Simulation summary

* Fr2AuBr7 (I4/mmm): r²SCAN+rVV10 shifted to the HSE06 gap refractive index at 589 nm (E ⊥ c) 3.50, n$_{c}$(589 nm) 3.06
* EuDyCuS3 (Pnma): DFT-r2SCAN (remark: 4f levels left out) E$_{hull}$ 0.0 meV per atom, volumetric mass density 6.18 g/cc, M$_{tot}$ (excl. Dy 4f) 0.00 μB per formula unit
* Ca$_{3}$Au$_{4}$Bi (R-3m, No. 166): DFT-r2SCAN interband part of Im ε(ω) at a photon energy of 3 eV 9.1, interband part of Im ε(ω) at a photon energy of 5 eV 5.4
* Ca$_{8}$Pt$_{2}$Ga (C2/m, No. 12): DFT-r2SCAN interband part of Im ε(ω) at a photon energy of 0.5 eV 52, interband part of Im ε(ω) at a photon energy of 0.75 eV 37, interband part of Im ε(ω) at a photon energy of 1 eV 33, interband part of Im ε(ω) at a photon energy of 1.25 eV 26, interband part of Im ε(ω) at a photon energy of 1.5 eV 21, interband part of Im ε(ω) at a photon energy of 2 eV 10
* Rh$_{2}$CoSb (I4/mmm, No. 139): DFT-r2SCAN real part of the dielectric constant at a wavelength of 633 nm 6.6, imaginary part of the dielectric constant at a wavelength of 633 nm 24
* K$_{3}$Mg$_{2}$NpS$_{6}$ (C2/m, No. 12): r²SCAN shifted to the HSE06 gap calculated offset of the absorption onset above the band gap 0.33 eV, lowest photon energy with direct absorption coefficient α$_{dir}$ ≥ 10 μm⁻¹ 2.83 eV, direct absorption coefficient at 589 nm 0.91 per μm, photovoltaic efficiency limit of a 0.5 μm film from direct optical transitions 15.8 %
* BaIrCuAl$_{5}$ (Imm2, No. 44): DFT-r2SCAN elastic tensor component C$_{44}$ 48.6 GPa, elastic tensor component C$_{55}$ 52.4 GPa, elastic tensor component C$_{66}$ 74.6 GPa
* Ta$_{3}$GeB (Cmcm, No. 63): DFT-r2SCAN elastic tensor component C$_{11}$ 347 GPa, elastic tensor component C$_{12}$ 193 GPa, elastic tensor component C$_{13}$ 125 GPa, elastic tensor component C$_{22}$ 285 GPa, elastic tensor component C$_{23}$ 160 GPa, elastic tensor component C$_{33}$ 428 GPa
* MoCoGe (Pnma, No. 62): DFT-r2SCAN average on-site plus induced spin moment μ$_{s}$ per Co 1.01 Bohr magnetons
* FeCo$_{2}$Ge$_{2}$ (Pmma, No. 51): DFT-HSE06 calculated bandgap energy 0.00 eV
* MoO2Br2 (Pmm2): r²SCAN+rVV10 electron m* (∥ a) 1.0 mₑ, electron effective mass along the b axis 2.3 mₑ, electron effective mass along c 26 mₑ
* La$_{2}$IrSn$_{3}$ (Cm, No. 8): DFT-r2SCAN calculated band gap including spin-orbit coupling 0.00 eV
* SrCa$_{6}$O(PO$_{4}$)$_{4}$ (R-3m, No. 166): DFT-r2SCAN conduction-band effective mass parallel to the ab plane 0.64 mₑ, electron effective mass along c 0.63 mₑ
* ordered K$_{2.5}$Na$_{0.5}$S$_{2}$O$_{6}$Cl (P4/mnc, No. 128): DFT-r2SCAN CBM effective mass 1.80 mₑ
* HoPdAs (Pnma): DFT-r2SCAN holmium 5d occupation number per atom 2.1, palladium 4d occupation number per atom 9.3, centroid of the occupied Pd 4d PDOS (E$_{F}$ = 0) -3.57 eV, arsenic 4s occupation number per atom 1.5, centroid of the occupied As 4s PDOS (E$_{F}$ = 0) -12.01 eV, arsenic 4p occupation number per atom 3.8
* BaPtAuIn (R3m): DFT-r2SCAN interband part of Im ε(ω) at a photon energy of 3 eV 6.9, interband part of Im ε(ω) at a photon energy of 5 eV 5.2
* Y$_{3}$NiRh$_{2}$ (P4/mmm, No. 123): DFT-r2SCAN interband part of Im ε(ω) at a photon energy of 3 eV 10, interband part of Im ε(ω) at a photon energy of 5 eV 8.8
* ZrTaB4 (P6/mmm): DFT-r2SCAN interband part of Im ε(ω) at a photon energy of 3 eV 12, interband part of Im ε(ω) at a photon energy of 5 eV 8.7
* Co$_{3}$Ni$_{2}$Pd (C2/m, No. 12): DFT-r2SCAN nearest-neighbour Co–Co distance 2.39 Å, nearest-neighbour Ni–Ni distance 2.41 Å, distance between the nearest nickel and palladium atoms 2.55 Å
* C14H16N2O2S (P-1): r²SCAN+rVV10 CBM effective mass 5.70 mₑ
* ordered SnSb$_{0.5}$As$_{0.5}$ (R3m, No. 160), 121Sb Mössbauer effect: r²SCAN+rVV10 chemical isomer shift of antimony with respect to InSb -1.66 mm/s, quadrupole coupling eQV_zz at the Sb site 0.56 mm/s, V$_{zz}$ at the Sb nucleus -1.29 ×10²¹ V/m², (V$_{xx}$ − V$_{yy}$)/V$_{zz}$ at the Sb site 0.00
* Co6Ge2P (P-62m): DFT-r2SCAN V$_{zz}$ at the Ge nucleus 6.63 ×10²¹ V/m², (V$_{xx}$ − V$_{yy}$)/V$_{zz}$ at the Ge site 0.23, absolute value of the nuclear quadrupole coupling constant of germanium 31.4 MHz, highest nuclear quadrupole resonance frequency of germanium 5.21 MHz, V$_{zz}$ at the P nucleus -2.32 ×10²¹ V/m², (V$_{xx}$ − V$_{yy}$)/V$_{zz}$ at the P site 0.10
* NaLi$_{6}$SbO$_{6}$ (R-3m, No. 166): DFT-r2SCAN antimony 5s occupation number per atom 0.7, centre of gravity of the occupied Sb 5s states with respect to the top of the valence band -7.10 eV, antimony 5p occupation number per atom 1.1, centre of gravity of the occupied Sb 5p states with respect to the top of the valence band -3.94 eV, oxygen 2p occupation number per atom 5.3, centre of gravity of the occupied O 2p states with respect to the top of the valence band -1.67 eV
* TiRuRhSb (I-4m2, No. 119): DFT-r2SCAN interband part of Im ε(ω) at a photon energy of 3 eV 27, interband part of Im ε(ω) at a photon energy of 5 eV 8.6